tetragonal MnAu₄Ag (110) surface (P4/mmm, tetragonal), 9.5 Å film by DFT-PBEsol (remark: not the ground state) -> density of states within about 0.2 eV of the Fermi level 0.468 states/eV per atom, spin polarisation near the Fermi level -17.91 %, largest spin moment on one atom 4.132 μB
HfTa2Al2 (P4/mbm), (100) surface, 10.7 Å film by r2SCAN+SOC -> density of states within about 0.2 eV of the Fermi level 0.825 states/eV per atom
hexagonal Mo₂CSi (112̄0) surface (P6̄m2, hexagonal), 8.9 Å film by DFT-r2SCAN -> density of states within about 0.2 eV of the Fermi level 0.488 states/eV per atom
TiHfNbC3 (I4mm), (110) surface, 8.9 Å film by DFT-PBEsol -> density of states within about 0.2 eV of the Fermi level 0.234 states/eV per atom
MgLaNiAl, slab model of the (110) surface, about 8 Å thick (on the ordered crystal's own axes) by DFT-PBEsol -> density of states within about 0.2 eV of the Fermi level 0.728 states/eV per atom
hexagonal Zr₃PtNi₂Zn₃ (101̄0) surface (P6̄2m, hexagonal), 18.0 Å film by DFT-PBEsol -> density of states within about 0.2 eV of the Fermi level 0.770 states/eV per atom
tetragonal Cu₈Ge (110) surface (I4/mmm, tetragonal), 10.7 Å film by DFT (LDA) -> density of states within about 0.2 eV of the Fermi level 0.322 states/eV per atom
tetragonal ScRuPtSn (100) surface (I4̄m2, tetragonal), 8.6 Å film by vdW-DF3-opt1 -> density of states within about 0.2 eV of the Fermi level 0.482 states/eV per atom
orthorhombic HfTi₂AlN (110) surface (Cmcm, orthorhombic), 6.0 Å film by DFT-PBEsol -> density of states within about 0.2 eV of the Fermi level 1.204 states/eV per atom
rhombohedral LaPt₄CuGa₂ (112̄0) surface (R3̄m, rhombohedral), 8.5 Å film by r2SCAN+SOC -> density of states within about 0.2 eV of the Fermi level 0.510 states/eV per atom
DyNi2Ge2 (I4/mmm) by DFT-HSE06 -> density of states within about 0.2 eV of the Fermi level 0.438 states/eV per atom, spin polarisation near the Fermi level -8.06 %, largest spin moment on one atom 5.066 μB
hexagonal Cu₂Si (101̄0) surface (P6̄2m, hexagonal), 9.9 Å film by DFT (LDA) -> density of states within about 0.2 eV of the Fermi level 0.297 states/eV per atom